DFT results

crystal, functional, remark, bond dissociation energy at 0 K [eV]
Al(CF₃)Cl(g) dissociating to AlCl(g) and CF₃(g), B2GP-PLYP-D3(BJ)//ωB97X-D3(BJ), not checked against measurements, 1.25